DFT results

crystal, space group, functional, single-crystal elastic constant C13 [GPa], single-crystal elastic constant C33 [GPa], single-crystal elastic constant C44 [GPa], Poisson's ratio ν_H in the Hill approximation, "speed of sound (longitudinal, polycrystalline) [km s⁻¹]", v_t (polycrystal) [km s⁻¹]
trigonal SrSi2, P-3m1, PBEsol, 34.01, 68.88, 46.58, 0.253, 5.518, 3.173